## amorphous C53H19Si19O9 at 2.348 g/cm³
r²SCAN+rVV10 results
remark: a learned potential made the glass
glass-limit thermal conductivity at 300 K from Cahill's formula: 1.7 W m⁻¹ K⁻¹
Cahill–Pohl κ_min(T → ∞): 2.5 W m⁻¹ K⁻¹
speed of sound (longitudinal): 9.40 km s⁻¹
transverse sound velocity: 5.42 km s⁻¹

## amorphous silicon oxynitride (N/(N+O) = 0.5)
r²SCAN+rVV10 results
remark: a learned potential made the glass
constant-volume specific heat (harmonic approximation, 500 K): 0.962 kJ/(kg K)
constant-volume specific heat (harmonic approximation, 600 K): 1.03 kJ/(kg K)